Computed values

## gas-phase reaction SeCl(OiPr) → SeCl + OiPr
ωB97M-V//PBE0-D3(BJ) results
remark: not checked against measurements
bond dissociation enthalpy at 298 K: 232.1 kJ/mol
Gibbs energy of reaction at 298 K and 1 bar: 184 kJ/mol
Gibbs energy of reaction at 500 K and 1 bar: 149 kJ/mol
Gibbs energy of reaction at 700 K and 1 bar: 115 kJ/mol

## the gas-phase reaction GeH3(OH) → GeH2(OH) + H
CCSD(T)//PBE0-D3(BJ) results
bond dissociation enthalpy at 298 K: 352.2 kJ/mol

## gas-phase reaction W(CO)5(PMe3) → W(CO)4(PMe3) + CO
ωB97M-V//PBE0-D3(BJ) results
remark: this method missed its lab check
bond dissociation enthalpy at 298 K: 188.6 kJ/mol
Gibbs energy of reaction at 298 K and 1 bar: 143 kJ/mol
Gibbs energy of reaction at 500 K and 1 bar: 110 kJ/mol
Gibbs energy of reaction at 700 K and 1 bar: 79 kJ/mol

## gas-phase reaction SiF3(NHEt) → SiF3 + NHEt
r2SCAN-D4//PBE0-D3(BJ) results
remark: not checked against measurements
bond dissociation enthalpy at 298 K: 436.1 kJ/mol

## gas-phase reaction Bi(OiPr)3 → Bi(OiPr)2 + OiPr
ωB97M-V//PBE0-D3(BJ) results
remark: not checked against measurements
bond dissociation enthalpy at 298 K: 278.0 kJ/mol
Gibbs energy of reaction at 298 K and 1 bar: 217 kJ/mol
Gibbs energy of reaction at 500 K and 1 bar: 173 kJ/mol
Gibbs energy of reaction at 700 K and 1 bar: 130 kJ/mol

## gas-phase reaction In(CH2Ph)Cl2 → InCl2 + CH2Ph
ωB97M-V//PBE0-D3(BJ) results
remark: not checked against measurements
bond dissociation enthalpy at 298 K: 209.8 kJ/mol
Gibbs energy of reaction at 298 K and 1 bar: 159 kJ/mol
Gibbs energy of reaction at 500 K and 1 bar: 120 kJ/mol
Gibbs energy of reaction at 700 K and 1 bar: 82 kJ/mol

## gas-phase reaction AlBr2 → AlBr + Br
r2SCAN-D4//PBE0-D3(BJ) results
remark: not checked against measurements
bond dissociation enthalpy at 298 K: 263.4 kJ/mol

## the gas-phase reaction GaEt3(NCMe) → GaEt3 + MeCN, NCMe: acetonitrile
CCSD(T)//PBE0-D3(BJ) results
bond dissociation enthalpy at 298 K: 46.4 kJ/mol

## gas-phase reaction Bi(SH)3 → Bi(SH)2 + SH
CCSD(T)//PBE0-D3(BJ) results
remark: not checked against measurements
bond dissociation enthalpy at 298 K: 221.0 kJ/mol

## gas-phase reaction Nb(NtBu)H3 → Nb(NtBu)H2 + H
ωB97M-V//PBE0-D3(BJ) results
remark: not checked against measurements
bond dissociation enthalpy at 298 K: 298.3 kJ/mol
Gibbs energy of reaction at 298 K and 1 bar: 261 kJ/mol
Gibbs energy of reaction at 500 K and 1 bar: 234 kJ/mol
Gibbs energy of reaction at 700 K and 1 bar: 207 kJ/mol

## gas-phase reaction IrF6 → IrF5 + F
CCSD(T)//PBE0-D3(BJ) results
remark: not checked against measurements
bond dissociation enthalpy at 298 K: 293.0 kJ/mol

## the gas-phase reaction ZnH2 → ZnH + H
ωB97M-V//PBE0-D3(BJ) results
bond dissociation enthalpy at 298 K: 333.4 kJ/mol
Gibbs energy of reaction at 298 K and 1 bar: 298 kJ/mol
Gibbs energy of reaction at 500 K and 1 bar: 274 kJ/mol
Gibbs energy of reaction at 700 K and 1 bar: 249 kJ/mol

## gas-phase reaction HfCl3(OSiH3) → HfCl2(OSiH3) + Cl
r2SCAN-D4//PBE0-D3(BJ) results
remark: not checked against measurements
bond dissociation enthalpy at 298 K: 509.6 kJ/mol

## gas-phase reaction PMe → P + Me
ωB97M(2)//PBE0-D3(BJ) results
bond dissociation enthalpy at 298 K: 264.6 kJ/mol

## gas-phase reaction Si(OMe)3(OtBu) → Si(OMe)3 + OtBu
ωB97M-V//PBE0-D3(BJ) results
remark: not checked against measurements
bond dissociation enthalpy at 298 K: 532.5 kJ/mol
Gibbs energy of reaction at 298 K and 1 bar: 473 kJ/mol
Gibbs energy of reaction at 500 K and 1 bar: 431 kJ/mol
Gibbs energy of reaction at 700 K and 1 bar: 389 kJ/mol

## gas-phase reaction ZrCp2(OMe)2 → ZrCp2(OMe) + OMe
r2SCAN-D4//PBE0-D3(BJ) results
remark: not checked against measurements
bond dissociation enthalpy at 298 K: 372.6 kJ/mol

## the gas-phase reaction PMe2(SiMe3) → PMe2 + SiMe3
r2SCAN-D4//PBE0-D3(BJ) results
bond dissociation enthalpy at 298 K: 275.5 kJ/mol

## gas-phase reaction ZnH(hmds) → ZnH + hmds, hmds: bis(trimethylsilyl)amido
CCSD(T)//PBE0-D3(BJ) results
remark: not checked against measurements
bond dissociation enthalpy at 298 K: 424.0 kJ/mol

## gas-phase reaction AlCl3(NMe3) → AlCl3 + NMe3
r2SCAN-D4//PBE0-D3(BJ) results
remark: this method missed its lab check
bond dissociation enthalpy at 298 K: 179.4 kJ/mol

## the gas-phase reaction Ru(thd)3 → Ru(thd)2 + thd, thd: 2,2,6,6-tetramethyl-3,5-heptanedionato
ωB97M(2)//PBE0-D3(BJ) results
remark: not checked against measurements
bond dissociation enthalpy at 298 K: 373.7 kJ/mol

## gas-phase reaction AlMe(OMe)2 → AlMe(OMe) + OMe
ωB97M-V//PBE0-D3(BJ) results
remark: not checked against measurements
bond dissociation enthalpy at 298 K: 481.1 kJ/mol
Gibbs energy of reaction at 298 K and 1 bar: 433 kJ/mol
Gibbs energy of reaction at 500 K and 1 bar: 398 kJ/mol
Gibbs energy of reaction at 700 K and 1 bar: 363 kJ/mol

## the gas-phase reaction Re(CF3)(CO)5 → Re(CF3)(CO)4 + CO
ωB97M-V//PBE0-D3(BJ) results
remark: not checked against measurements
bond dissociation enthalpy at 298 K: 165.6 kJ/mol
Gibbs energy of reaction at 298 K and 1 bar: 123 kJ/mol
Gibbs energy of reaction at 500 K and 1 bar: 92 kJ/mol
Gibbs energy of reaction at 700 K and 1 bar: 62 kJ/mol

## gas-phase reaction La(SiMe3)Cl2 → LaCl2 + SiMe3
CCSD(T)//PBE0-D3(BJ) results
remark: not checked against measurements
bond dissociation enthalpy at 298 K: 230.2 kJ/mol

## the gas-phase reaction Ag(C5Me5) → Ag + C5Me5
CCSD(T)//PBE0-D3(BJ) results
remark: not checked against measurements
bond dissociation enthalpy at 298 K: 128.2 kJ/mol

## gas-phase reaction Zr(OMe)4(NH3) → Zr(OMe)4 + NH3
ωB97M-V//PBE0-D3(BJ) results
remark: not checked against measurements
bond dissociation enthalpy at 298 K: 53.1 kJ/mol
Gibbs energy of reaction at 298 K and 1 bar: 18 kJ/mol
Gibbs energy of reaction at 500 K and 1 bar: -7 kJ/mol
Gibbs energy of reaction at 700 K and 1 bar: -30 kJ/mol

## gas-phase reaction MoF → Mo + F
PBE0-D3(BJ) results
bond dissociation enthalpy at 298 K: 454.0 kJ/mol
reaction entropy at 298 K and 1 bar: 93 J/(mol K)

## the gas-phase reaction HfCl3(OEt) → HfCl3 + OEt
ωB97M-V//PBE0-D3(BJ) results
remark: not checked against measurements
bond dissociation enthalpy at 298 K: 508.2 kJ/mol
Gibbs energy of reaction at 298 K and 1 bar: 456 kJ/mol
Gibbs energy of reaction at 500 K and 1 bar: 419 kJ/mol
Gibbs energy of reaction at 700 K and 1 bar: 382 kJ/mol

## gas-phase reaction ScI → Sc + I
PBE0-D3(BJ) results
remark: not checked against measurements; a ground state's spin is unsure
bond dissociation enthalpy at 298 K: 304.2 kJ/mol
reaction entropy at 298 K and 1 bar: 101 J/(mol K)

## the gas-phase reaction SbH2(nPr) → SbH2 + nPr
ωB97M(2)//PBE0-D3(BJ) results
bond dissociation enthalpy at 298 K: 234.9 kJ/mol

## gas-phase reaction InCl2(acac) → InCl(acac) + Cl, acac: acetylacetonato
ωB97M(2)//PBE0-D3(BJ) results
remark: not checked against measurements
bond dissociation enthalpy at 298 K: 389.4 kJ/mol

## gas-phase reaction SbCl3(NH2Me) → SbCl3 + MeNH2
ωB97M(2)//PBE0-D3(BJ) results
remark: not checked against measurements
bond dissociation enthalpy at 298 K: 51.2 kJ/mol

## the gas-phase reaction Ga(NMe2)2(OH) → Ga(NMe2)2 + OH
ωB97M(2)//PBE0-D3(BJ) results
remark: not checked against measurements
bond dissociation enthalpy at 298 K: 441.3 kJ/mol